Crystal; Space group; Case; Functional; Remark; Result
the reaction CH3OH* → CH2OH* + H* on Si-terminated hexagonal MoSi2(10-11); -; -; harmonic transition-state theory on r2SCAN+rVV10//rev-vdW-DF2; "the same calculation in rev-vdW-DF2 missed its lab check on barriers; the surface itself rearranges"; log10 k_b (s⁻¹ per site, unit coverages) at 300 °C -2.3
diamond cubic Si; Fd-3m; vacancy of Si next to interstitial O, net spin 0 μB at charge 0 and 1 μB at charge -1; HSE06 hybrid DFT; "from an extrapolated curve; such barriers missed their lab check, and real ones can be far lower"; ΔE_b for electron capture, q = 0 (classical, from potential energy curves along the configuration coordinate) 0.01 eV
pristine W(110); -; "HfI4 adsorbed on a full inhibitor layer of trimethoxy(propyl)silane (bound by Si(nPr)(OMe)3 → SiC5H13O2* + CH2O* + ½ H2; 2.0 per nm²), less one molecule per cell,, 1.48 nm² supercell"; transition-state theory on rev-vdW-DF2//r2SCAN+rVV10; "not checked against measurements; its electronic state is in doubt; the reference layer relaxed to a lower form; with estimated vibrations"; "Arrhenius activation energy of molecular desorption at 250 °C 4.02 eV; lg(k_des/s⁻¹), molecular desorption, T = 150 °C -29.1; lg(k_des/s⁻¹), molecular desorption, T = 250 °C -20.0; lg(k_des/s⁻¹), molecular desorption, T = 350 °C -13.7"
RP-type layered perovskite Sr3Hf2O7; -; (001) film at +2% biaxial strain, space group Cmc21, the ideal Ruddlesden-Popper cell's axes a ≤ b; DFT (PBEsol); "not checked against measurements; the cell is polar, so this may be a frozen ferroelectric's response"; polarization P from ionic displacements and formal charges 7.3 μC/cm²
amorphous In-Ga oxide (In:Ga = 1:2); -; "O atom (bonded to 1 In and 2 Ga; 3.16 Å from the defect) at an O vacancy holding one H (charge +1; as H on metal; the missing O was bonded to 1 In and 3 Ga; nearest metals Ga at 2.1 Å, Ga at 2.1 Å, In at 2.2 Å, Ga at 2.4 Å and Ga at 3.2 Å)"; HSE06 on r2SCAN geometries; "such values missed their lab check; a learned potential made the glass"; ¹⁷O quadrupolar coupling constant C_Q 5.20 MHz
the gas-phase dissociative ionization e⁻ + GeH(NMe2) → Ge(NMe2)⁺ + H + 2 e⁻; -; -; r2SCAN-D4//ωB97X-D3(BJ); not checked against measurements; reaction threshold energy from thermochemistry at 0 K 9.44 eV
Ru(0001), with a full layer of H in fcc hollows; -; "C atom (in C4H9O; bonded to 2 H, O and C) of reacted butanal (turned into C4H9O (with H from the slab, on Ru)), coverage 0.99 per nm²"; PBEsol ΔSCF on r2SCAN+rVV10 geometries; "not checked against measurements; other products may be lower"; core-level C 1s binding-energy shift (relative to C bonded to H, O and C in gaseous butanal, after adding the adsorbate-free surface's work function) -2.68 eV
HCl at the mono-H-terminated Ge(111) surface, one H per topmost Ge; -; not dissociated, surface concentration 0.80E14 cm-2; rev-vdW-DF2//r2SCAN+rVV10; not checked against measurements; ΔE_ads (negative means binding) -0.13 eV
InGaZnO4 with an amorphous structure; -; "Ga atom (bonded to 4 O; 3.55 Å from the defect) at interstitial H (charge +1; as a hydroxyl; nearest metals In at 2.6 Å, In at 2.7 Å, Ga at 3.0 Å, Ga at 3.0 Å and Zn at 3.4 Å)"; r2SCAN meta-GGA; "such values missed their lab check; a learned potential made the glass"; "nuclear quadrupole coupling constant C_Q of ⁷¹Ga -8.8 MHz; quadrupole asymmetry parameter η 0.34"
4H-silicon carbide; P63mc, no. 186; vacancy–P defect pair (Vac_Si–P_Si), 4H polytype, charge -1, spin 1, on the hexagonal site of Si and the quasi-cubic site of Si, about Cs symmetry, nucleus: C with 4 Si at 1.88 to 1.91 Å, 2.95 Å from the atom with the most spin, mean of 2 alike; DD-PBE0 on HSE06 geometries; -; "isotropic HFCC for ¹³C 6.19 MHz; dipolar part of the ¹³C hyperfine interaction, (A∥ − A_iso)/2 2.74 MHz; N↑ − N↓ in the atom's Voronoi cell 0.046 electrons"
bare Mo(110); -; "bis(ethylbenzene)molybdenum adsorbed on a full inhibitor layer of butanal (bound by butanal → C4H7O* + ½ H2; 5.9 per nm²), less one molecule per cell,, 1.54 nm² cell"; transition-state theory on optB88-vdW//r2SCAN+rVV10; "not checked against measurements; with estimated vibrations"; "Arrhenius activation energy of molecular desorption at 250 °C 0.76 eV; lg(k_des/s⁻¹), molecular desorption, T = 150 °C 9.3; lg(k_des/s⁻¹), molecular desorption, T = 250 °C 11.1; lg(k_des/s⁻¹), molecular desorption, T = 350 °C 12.3"
amorphous In-Ga oxide (In:Ga = 1:5); -; "O atom (bonded to 3 Ga; 2.81 Å from the defect) (the higher in coupling of 2 such) at interstitial H (charge +1; as a hydroxyl; nearest metals Ga at 2.5 Å, Ga at 2.5 Å, Ga at 2.7 Å, Ga at 2.8 Å and Ga at 3.1 Å)"; r2SCAN meta-GGA; "such values missed their lab check; a learned potential made the glass"; "¹⁷O quadrupolar coupling constant C_Q 5.92 MHz; quadrupole asymmetry parameter η 0.80"
reaction MoI* + H* → Mo* + HI* on Mo/N-terminated β-Mo2N(001); -; -; harmonic transition-state theory on rev-vdW-DF2; "this method missed its lab check on barriers; only an estimate, as no saddle converged"; "200 °C forward rate constant per site at unit coverages, log10(k/s⁻¹) -11.3; 300 °C forward rate constant per site at unit coverages, log10(k/s⁻¹) -7.0; 400 °C forward rate constant per site at unit coverages, log10(k/s⁻¹) -4.0; log10 k_b (s⁻¹ per site, unit coverages) at 300 °C 11.4"
amorphous Ta2O5 with 4.7 OH per nm²; -; "reaction Ru(tmm)(CO)3 → Ru(tmm)(CO)2* + CO (Ru(tmm)(CO)3 = tricarbonyl(trimethylenemethane)ruthenium) at a full inhibitor layer of aniline (bound by aniline + OH* → C6H6N* + H2O; 3.9 per nm²), 1.27 nm² cell, gas at 10 Pa"; transition-state theory on r2SCAN+rVV10; "not checked against measurements; from a constrained structure, not a true saddle; one patch of a glass that a learned potential made; the slab has a lower form; with estimated vibrations"; "log10 of the frequency factor for reaction of the adsorbed molecule in s⁻¹ at 250 °C 12.8; log10(k/s⁻¹) from the adsorbed state at 250 °C -26.1"
transition state of the gas-phase silylation Rh(acac)(cod) + Si2H6 → Rh(SiH3)(cod) + SiH3OC(CH3)(CHC(CH3)(O)); -; "singlet path, step 1 of 2; acac: acetylacetonate, cod: 1,5-cyclooctadiene"; ωB97X-D3(BJ); -; "scissile Rh–O bond distance 2.05 Å; rhodium-oxygen bond order from Mayer analysis for the bond that the reaction breaks 0.69; internuclear distance R(Si-Si) of the bond that undergoes scission 2.38 Å; Mayer bond order of the Si-Si bond cleaved in the reaction 0.84; Rh–Si distance (bond formed in the reaction) 2.76 Å; Mayer bond order of the Rh–Si bond formed in the reaction 0.26"
RuAl2; I4/mmm, no. 139; -; r2SCAN + Boltzmann transport with electron-phonon scattering; "this method missed its lab check; its Fermi surface is small, so slight doping could change this greatly; it has a gap, or nearly one, in some functional, so may be no metal"; "ρ_a(295 K), phonon-limited 118 uOhm cm; phonon-limited electrical resistivity along c at 295 K 58.0 uOhm cm; phonon-limited ρ (295 K, from direction-averaged σ) 87.7 uOhm cm; electron mean free path λ at 295 K, from the ρλ product and the phonon-limited resistivity 43.1 nm"